Calculated properties

Q: What does DFT-r2SCAN give for MgCdSn2As4 (I-4)?
A: The energy of formation is -0.31 eV/atom.

Q: What does DFT-HSE06 give for NaAgMgSiTe4 (I-4)?
A: The energy of formation is -0.56 eV/atom.

Q: What does DFT (LDA) give for Ti6Al2InN3 (C2/m) (remark: doubtful: it includes the strain energy of another functional's geometry)?
A: The energy of formation is -1.33 eV/atom.

Task: estimate the DFT-PBEsol result for Zr2PtPd (Amm2).
Answer: energy of formation -0.89 eV/atom